Calculated properties

In2Nb3Mo3O12 (space group Pmm2), (100) surface by PET-MAD -> adsorption energy of whole H2 by a learned potential, which relaxed the structures -0.16 eV
monoclinic CoGe(3 1 -1) surface by PET-MAD -> adsorption energy of whole H2 by a learned potential, which relaxed the structures -0.55 eV
PtZn34HgTe36(0 1 0) surface (space group Pmm2, orthorhombic) by PET-MAD -> adsorption energy of whole H2 by a learned potential, which relaxed the structures -0.06 eV
TiScN2(0 0 1) surface (space group P4/nmm, tetragonal) by PET-MAD -> adsorption energy of whole H2 by a learned potential, which relaxed the structures -0.11 eV
Cu8Y(0001) surface (space group R-3m, rhombohedral) by PET-MAD -> adsorption energy of whole H2 by a learned potential, which relaxed the structures -0.06 eV